formula  space group  case  theory  remark  surface energy [J/m2]  lab value
Y4IrCu3  Pmm2  (001) surface  DFT-r2SCAN  -  0.93  -
titanium vanadium silicide (Ti3V2Si3)  #193  (10-12) facet  DFT-r2SCAN  -  2.39  -
lanthanum iridium germanide (La2IrGe2)  #12  (20-1) facet  DFT-r2SCAN  -  0.62  -
praseodymium aluminum nitride (Pr3AlN)  #221  (110) facet  DFT-r2SCAN  perhaps lowered by a distortion  1.10  -
iron cobalt germanide (Fe5Co4Ge)  #12  (310) facet  DFT-r2SCAN  -  2.46  -
Hf6FeGa2  P-62m  (11-21) surface, no spin  DFT-PBEsol  -  2.00  -
ramsdellite TiO2  #62  (001) facet  r2SCAN+rVV10  -  0.78  TiO2 (rutile, P42/mnm): mean surface energy = 2.2 J/m² (anhydrous surface)
indium bismuth telluride (In5Bi2Te)  #140  (110) facet  r2SCAN+rVV10  -  0.43  -
B1 Nb5 Si3  #193  (11-22) facet  DFT-PBEsol  -  2.66  -
strontium niobium oxide (Sr3Nb4O12)  #229  (310) facet  DFT-r2SCAN  -  1.31  -
Zr5CuPb3  P63/mcm  (11-22) surface  DFT-r2SCAN  -  1.49  -
AgIrS2  P21/m  (001) surface  DFT-r2SCAN  -  1.00  -
Ba2MgAsP  Cmc21  (001) surface  DFT-r2SCAN  may be polar  0.69  -
Th2MgGe2  P4/mbm  (100) surface  DFT-r2SCAN  -  1.04  -
Al1 Cd1 S1 Sb1  #160  (01-15) facet  DFT-r2SCAN  may be polar  0.67  -
CaMg11Al intermetallic  #12  (010) facet  DFT-r2SCAN  -  0.81  -